With HSE, we obtain for a Si vacancy near the interface of SiO2 on the polar faces of 4H-SiC (model 4) (4H-SiC(000-1)/SiO2, C face, interface 2, 3.8 Å inside the SiC, site coordination 4 C) (remark: one site in one model; this method missed its lab check) a Franck–Condon level for -1 → -2 above the valence band top of 4H-SiC of 2.68 eV, a lattice relaxation energy following the vertical -1 → -2 transition of 0.34 eV, a Franck–Condon level for -2 → -1 above the valence band top of 4H-SiC of 2.00 eV, a lattice relaxation energy following the vertical -2 → -1 transition of 0.34 eV and an offset ΔQ of the potential energy minima in the configuration coordinate diagram, -1/-2 of 0.9 amu^½ Å.